Computed values

[DFT (LDA)] Y2ScAl2In3N8 in Cmm2, orthorhombic (remark: doubtful: it includes the strain energy of another functional's geometry): energy of mixing from Y2Sc3In3N8 and Y2Al3In3N8 in the Cmm2 structure = 114.2 meV/atom